{"formula": "Au₃CuSn₄", "sg": "#12", "case": "(100) surface plane, film thickness 16.5 Å", "xc": "MACE-MPA-0 (machine-learned potential)", "γ_surf [J/m2]": 0.69}
{"formula": "YCl", "sg": "#166", "case": "2D slab, 1 monolayer", "xc": "PET-OMat-S (machine-learned potential)", "remark": "doubtful: it includes the strain energy of another functional's geometry", "formation energy from the elements [eV per atom]": -1.64}